Simulation summary

At the LAK level, Ge3C (R-3m) shows an average DOS within approximately ±0.2 eV of the Fermi level of 0.046 states/eV per atom.
At the HSE06 hybrid DFT level, RuIrNi2Al4 (Pmm2) shows an average DOS within approximately ±0.2 eV of the Fermi level of 0.299 states/eV per atom.
At the r2SCAN meta-GGA level, TiAu5 (P-62m) (remark: doubtful: the average over energy may be far from the value at the Fermi level itself, and can even change the other way) shows an average DOS within approximately ±0.2 eV of the Fermi level of 0.645 states/eV per atom.
At the r2SCAN+SOC level, Mg2Pd3Sb (P-3m1) (+2.4% biaxial strain in the (0001) plane, other dimensions held) shows an average DOS within approximately ±0.2 eV of the Fermi level of 0.341 states/eV per atom and an avg. in-plane stress (+ = tension) of 5.552 GPa.
According to DFT (PBEsol), MgSc3Ag2 (P4/mmm) has an average DOS within approximately ±0.2 eV of the Fermi level of 1.020 states/eV per atom, a GH of 29.23 GPa, a modulus of elasticity (Hill average) of 76.73 GPa, a C11 of 101.9 GPa, a C12 of 59.14 GPa and a C13 of 60.69 GPa.
At the SG4 level, Pd3SeS5 (P3m1) (remark: doubtful) shows an average DOS within approximately ±0.2 eV of the Fermi level of 0.371 states/eV per atom.
According to PBEsol+SOC, RuPt3 (P4/mmm) has an average DOS within approximately ±0.2 eV of the Fermi level of 1.247 states/eV per atom and a ⟨vF⟩ of 3.343 10⁵ m/s.
At the vdW-DF-C09 level, Pt3B2 (R-3c) shows an average DOS within approximately ±0.2 eV of the Fermi level of 0.142 states/eV per atom.